First-principles data

| compound | system | method | shortest Sn-N distance to the leaving ligand in the reactant [Å] | upper end of the range of Sn–N distances to the leaving ligand in the optimized reactant structure [Å] | overall Wiberg-Mayer bond order between the leaving ligand and the rest of the complex | q_Bader(leaving ligand) in the reactant [e] | vertical electronic dissociation energy (unrelaxed fragments) [kJ/mol] |
|---|---|---|---|---|---|---|---|
| gas-phase reaction SnMe3(iPr-amd) → SnMe3 + iPr-amd | iPr-amd: N,N'-diisopropylacetamidinato | PBE0-D3(BJ) | 2.126 | 2.541 | 0.81 | -0.59 | 345 |
| the gas-phase reaction SnMe3(Me-amd) → SnMe3 + Me-amd | Me-amd: N,N'-dimethylacetamidinato | PBE0-D3(BJ) | 2.102 | 2.619 | 0.80 | -0.60 | 335 |